First-principles data

[r²SCAN+rVV10] a free-standing (010) film of 6 cation layers cut from monoclinic (P21/c) HfO2, bare (remark: not checked against measurements): spacing between cation layers 1 and 2 (counted from the surface, mean of both faces) = 2.380 Å, spacing between cation layers 2 and 3 (counted from the surface, mean of both faces) = 2.642 Å, spacing between cation layers 3 and 4 (counted from the surface, mean of both faces) = 2.571 Å
[r²SCAN+rVV10] a free-standing (100) film of 6 cation layers cut from antipolar orthorhombic (Pbca) ZrO2, indexed on a 10.1 × 5.3 × 5.1 Å cell, with 2 HCl taken up on each face per 27 Å² cell (remark: not checked against measurements): spacing between cation layers 1 and 2 (counted from the surface, mean of both faces) = 2.311 Å, spacing between cation layers 2 and 3 (counted from the surface, mean of both faces) = 2.708 Å, spacing between cation layers 3 and 4 (counted from the surface, mean of both faces) = 2.325 Å
[r²SCAN+rVV10] a free-standing (110) film of 2 cation layers cut from tetragonal (P42/nmc) Hf0.5Zr0.5O2, indexed on a 3.6 × 3.6 × 5.2 Å cell, Hf and Zr in alternate planes, with 2 H2O taken up on each face per 26 Å² cell (remark: not checked against measurements): spacing between cation layers 1 and 2 (counted from the surface, mean of both faces) = 2.551 Å